When In$_{2}$PaBr$_{6}$ (space group P2$_{1}$/c) is calculated with r2SCAN+rVV10, the energy above the convex hull is 0.0 meV/atom, the cohesive energy E$_{c}$ is 3.62 eV per atom, the crystal density is 5.01 g cm⁻³ and the formation energy per atom including spin-orbit coupling is -1.276 eV per atom.